| compound | space group | system | theory | result |
|---|---|---|---|---|
| ScGaAl2N4 | P3m1 | - | PW91 | effective mass of electrons 0.95 m_0 |
| Sr2NbTiO6 | P4/mmm | +1.5% biaxial strain in the (100) plane | rev-vdW-DF2 | N(E) within ~0.2 eV of E_F 0.204 states/eV per atom; strain energy 6.820 meV per atom; mean biaxial stress (tension positive) 5.391 GPa |